Calculated properties

## SrSi7N10 (space group Pc), N interstitial (N_i), in the growth regime where the defect forms most readily
r2SCAN with HSE06 band edges results
energy of formation for net charge -3 with the electron chemical potential at the VBM: 14.13 eV

## inverse perovskite La3InO, (111) surface plane, outermost layer O, subsurface La3In
r2SCAN+rVV10 results
work function Φ: 3.51 eV